DFT results

Fe2Co (Cmme) was studied in GGA-PBE, where its electronic DOS in a window of about ±0.2 eV centered on the Fermi energy equals 1.047 states/eV per atom, its spin polarisation in the vicinity of the Fermi level equals -29.51 % and its maximum atom-resolved spin moment equals 2.526 μ_B.
A neutral tellurium antisite on the indium site (TeIn) in AgInTe$_2$ (I$\bar{4}$2d) (32-atom supercell, elemental reference states) was studied in AM05 (remark: doubtful: it includes the strain energy of another functional's geometry), where its E$_{form}$ equals 2.28 eV.
Al$_5$PAs$_3$Sb (R3m) was studied in LAK, where its electron effective mass equals 0.37 mₑ.
Within SevenNet-0 (machine-learned potential), the (11-20) surface of NiAs-type CrSb (P63/mmc) (5.9 Å film) is found to have an E$_{surf}$ of 0.96 J m-2.
A (001) slab of ZnSnO$_3$ (C2/m) (5.9 Å slab) was studied in PBE+U, where its ionization potential (IP) equals 7.59 eV.
Within HSE06@PBE, the (100) surface of Al3PSb2 (Imm2) (6.3 Å film) is found to have a calculated smallest valence-to-conduction band gap at the same k-point of 0.853 eV.
Within DFT-LDA, neutral interstitial sulfur ($\mathrm{S_{i}}$) in InGaS$_3$ (R3c) (30-atom supercell, elemental reference states) (remark: doubtful: it includes the strain energy of another functional's geometry) is found to have an E$_{form}$ of 0.12 eV.
Within GGA-PBEsol, a (100) slab of Ca$_2$ZnN$_2$ (I4/mmm) (8.9 Å slab) is found to have an E$_{surf}$ of 1.44 J m-2.
Within GGA-PBE, Ta$_3$Nb$_3$C$_4$N$_2$ (C2) is found to have an electronic DOS in a window of about ±0.4 eV centered on the Fermi energy of 0.426 states/eV per atom and an E$_{mix}$ (ref. TaNbN$_2$ and TaNbC$_2$, both C2) of -31.68 meV/atom.
Within PBE0, InScGaAlO6 (R3) (remark: doubtful: it includes the strain energy of another functional's geometry) is found to have an E$_{mix}$ (ref. InGa$_2$AlO$_6$ and InSc$_2$AlO$_6$, both R3) of 0.670 meV/atom.
Ta2MoN3 (R32) was studied in r2SCAN meta-GGA, where its electronic DOS in a window of about ±0.4 eV centered on the Fermi energy equals 0.333 states/eV per atom and its E$_{mix}$ (ref. MoN and TaN, both P$\bar{6}$m2) equals -4.453 meV/atom.
Within GGA-PBE, a neutral aluminum antisite on the magnesium site (AlMg) in MgMo$_4$Al (C2/m) (36-atom supercell, elemental reference states) (remark: doubtful: it includes the strain energy of another functional's geometry) is found to have an E$_{form}$ of -1.75 eV.
A (101) slab of NaInTe$_2$ (I4/mcm) (5.4 Å slab) was studied in GGA-PBE, where its conduction band minimum below the vacuum level equals 3.02 eV.
Within WC, a two-dimensional (2D) nanosheet of Hf$_2$SnS$_6$ is found to have an ionization potential (IP) of 6.60 eV.
Al₃InN₈SbY₃ (Pm) was studied in GGA-PBE, where its electron effective mass equals 0.69 mₑ.
Within PBE0@PBE, a (110) slab of tetragonal SiS$_2$ (13.3 Å slab) is found to have an ionization potential (IP) of 7.81 eV.
Within GGA-PBE, W substituting for Mo in MoCo2 (I41/amd) (under -1.2% of biaxial strain in the (001) plane, 1 in 8) (remark: doubtful: it includes the strain energy of another functional's geometry) is found to have a substitution energy of -0.05 eV.
Within DFT-LDA, a (100) slab of Ti$_2$SiGe (C2/m) (4.3 Å slab) is found to have an electronic DOS in a window of about ±0.2 eV centered on the Fermi energy of 0.580 states/eV per atom.
Within GGA-PBEsol, D019 Ti3Sn (P63/mmc) is found to have a V/N of 17.3 Å³/atom.
A neutral molybdenum vacancy defect (VMo) in MoB$_4$ (Immm) (simulation box of 25 atoms) was studied in GGA-PBE (remark: doubtful: the average over energy may be far from the value at the Fermi level itself, and can even change the other way), where its electronic DOS in a window of about ±0.4 eV centered on the Fermi energy equals 0.202 states/eV per atom.
NbWMo (P3m1) was studied in GGA-PBE, where its electronic DOS in a window of about ±0.2 eV centered on the Fermi energy equals 0.492 states/eV per atom and its mean magnitude of the group velocity on the Fermi surface equals 7.649 10⁵ m/s.
A (110) slab of L10 AuCu (6.1 Å slab) was studied in WC, where its electronic DOS in a window of about ±0.2 eV centered on the Fermi energy equals 0.339 states/eV per atom.
Within PBE+D3(BJ), a neutral strontium antisite on the tin site (SrSn) in SrAg$_2$Sn$_2$ (I4/mmm) (25-atom supercell, elemental reference states) (remark: doubtful: it includes the strain energy of another functional's geometry) is found to have an E$_{form}$ of 1.30 eV.
A neutral tungsten vacancy defect (VW) in NbWS$_2$Se$_2$ (P$\bar{6}$m2) (simulation box of 24 atoms) was studied in r2SCAN+rVV10, where its electronic DOS in a window of about ±0.4 eV centered on the Fermi energy equals 0.647 states/eV per atom.